r²SCAN run on amorphous InGaZnO4 of low density (5.53 g/cm³), Ga atom (bonded to 4 O; 3.51 Å from the defect) at an O vacancy (charge +2; the missing O was bonded to 1 In and 2 Ga; nearest metals In at 2.3 Å, Ga at 2.5 Å, Zn at 2.9 Å, Ga at 3.1 Å and Ga at 3.5 Å) (remark: not checked against measurements; a learned potential made the glass; without the cell's charged background, about 0.2 eV higher per unit of positive charge; with the core hole its sign may differ) finished: initial-state Ga 1s core-level binding energy shift relative to the Ga average in the defect-free film = -0.31 eV, initial-state contribution to the Ga 1s binding energy shift, referenced to the same atom with no defect present = -0.01 eV